Computed values

[r²SCAN] Nb2WB6 (space group R-3m) (remark: doubtful: the cell and its end members may not have kept one structure): energy of mixing from NbB2 and WB2 in the P6/mmm structure = -2.806 meV/atom